{"formula": "reaction Ir(MeCp)(cod)(g) + 75/2 N2O(g) → Ir(s) + 14 CO2(g) + 75/2 N2(g) + 19/2 H2O(g)", "case": "cod: 1,5-cyclooctadiene", "xc": "CCSD(T) with measured sublimation enthalpies", "ΔH_rxn(298 K) [eV]": -115.95}
{"formula": "amorphous indium-zinc oxide (1:3 In:Zn)", "case": "O atom (bonded to 2 In and 2 Zn; 3.40 Å from the defect) at an O vacancy (charge 0; the missing O was bonded to 1 In and 3 Zn; nearest metals Zn at 1.4 Å, Zn at 1.8 Å, In at 2.0 Å, Zn at 2.5 Å and Zn at 3.1 Å)", "xc": "HSE06 on r²SCAN geometries", "remark": "such values missed their lab check; a learned potential made the glass; the structure isn't a minimum in HSE06", "¹⁷O quadrupole coupling C_Q (eQV_zz/h) [MHz]": -1.93}
{"formula": "thermal ALD of NiAl on Al/Ni-terminated NiAl(110) from Ni(tmeda)Cl2, then Al(CH3)3, then H2", "case": "doses: 10 Pa for 2 s then 100 Pa for 10 s then 100 Pa for 10 s, with 5 s purges, tmeda: tetramethylethylenediamine", "xc": "a mean-field microkinetic model on rev-vdW-DF2 (worse than guessing on published processes)", "remark": "this model missed its lab check; the model has no sink for the precursor's carbon, so any that stays limits growth; no growth of NiAl, with solid AlN favoured; that may be false, as this functional puts deposition too far uphill; a gap in growth may be false, as a full layer can jam in the model", "net Al GPC at 200 °C [atoms/nm²]": 0.00, "net Ni GPC at 200 °C [atoms/nm²]": 0.00}
{"formula": "aqueous-phase hydrolysis of the Ga-P linkage by water in the Ga(OH)2(H2O)-PH2 cluster representing GaP", "case": "no further explicit waters, etchant at 1 mol/L, hydrolysis", "xc": "ωB97M-V/C-PCM//B3LYP-D4", "remark": "this method missed its lab check; includes the metal's uptake of water; the metal may hold too few waters", "free energy of the pre-reaction complex with respect to the isolated reactants at 25 °C [kJ mol⁻¹]": -2.8, "Gibbs energy of the first transition state relative to the separated reactants (2 H transfers, 25 °C) [kJ/mol]": 82.3, "Gibbs energy of the reaction intermediate referenced to the infinitely separated reactants (bond still intact, nothing newly coordinated to the metal except water, 25 °C) [kJ mol⁻¹]": 15.1, "ΔG_PC relative to isolated reactants (T = 25 °C) [kJ mol⁻¹]": 4.5}